Calculated properties

At the r²SCAN+SOC level, a triclinic La3Pt3Ge(010) slab in P-1, No. 2 (10.9 Å thick) shows a D(E) averaged from about 0.2 eV below to about 0.2 eV above EF of 0.727 states/eV per atom.

At the GGA-PBEsol level, Cu substituting for Co in CoNiAs in F-43m (1 in 8) shows a D(E) averaged from about 0.4 eV below to about 0.4 eV above EF of 0.748 states/eV per atom, a spin polarization P close to the Fermi level of 0.84 %, a net spin magnetisation per cell of 0.373 μB and a maximum spin magnetic moment on a single atom of 0.043 μB.

According to DFT-LDA, trigonal TaWSSe3 in P-3m1, No. 164 has a D(E) averaged from about 0.4 eV below to about 0.4 eV above EF of 0.349 states/eV per atom.

According to vdW-DF3-opt2, a neutral Ga vacancy defect (v_{Ga}) in hexagonal Sc3GaO in P63/mmc, No. 194 (cell size N_atoms = 30) has a D(E) averaged from about 0.4 eV below to about 0.4 eV above EF of 0.969 states/eV per atom.

According to GGA-PBEsol, the (100) surface of MnAg3Se4 in I-42m (5.8 Å film) has a surface energy per unit area of 0.34 J/m².

According to HSE12s+SOC, a (100)-oriented film of La2Ru2Ga2C (thickness: approx. 13 Å, indexing: ordered cell) has a work function φ of 3.62 eV.

At the PBEsol+DMFT level, a P atom occupying an As lattice site (P_{As}) in orthorhombic ordered CoAs0.25Sb0.75 in Pmm2, No. 25 (substituted fraction x = 1/4) shows a highest long-lived on-site d-electron moment in the paramagnetic (PM) phase of 0.161 μB and a largest instantaneous d-shell magnetic moment of 1.374 μB.

At the SCAN+rVV10 level, an isolated sheet of hexagonal vanadium(IV) selenide (VSe2) in P-6m2, No. 187 (number of layers: 4) shows an E_vac − E_CBM of 5.27 eV.

According to r²SCAN, a neutral Sn vacancy (site 1 of 4) in Sn12GeSiO16 in P3m1 (30-atom cell) has a mean outward NN displacement Δr around the defect of 0.026 Å and a displacement d_max of the most displaced host atom of 0.588 Å.

At the r²SCAN level, tetragonal BeGeN2 in I-42d, No. 122 shows a formation enthalpy of -0.76 eV/atom.

According to HSE, a Ga atom occupying a Hg lattice site (Ga_{Hg}) in monoclinic In4HgSeTe2 in P2/m, No. 10 (substituted fraction x = 1/4) has a D(E) averaged from about 0.4 eV below to about 0.4 eV above EF of 0.301 states/eV per atom.

According to WC, a tetragonal Sc5Ru4Au(101) slab in P4/mmm, No. 123 (9.4 Å thick) has a D(E) averaged from about 0.2 eV below to about 0.2 eV above EF of 0.792 states/eV per atom.